Calculated properties

crystal; symmetry; measured; theory; result
B6Nb3Pd; Amm2; -; r²SCAN; net moment 0.00 μB per atom
NiAs-type cobalt monoantimonide; P63/mmc; density = 8.8 g/cm³; r²SCAN; "density 9.08 g/cm³; states at Fermi level 0.60 per eV per atom"